Ba2 O5 Si1 Sr1 (space group I4/mcm, No. 140); HSE06 (remark: doubtful: it includes the strain energy of another functional's geometry); energy of mixing ΔE<sub>mix</sub> (reference states: Ba<sub>3</sub>SiO<sub>5</sub> and Sr<sub>3</sub>SiO<sub>5</sub>, both in space group I4/mcm) 56.99 meV per atom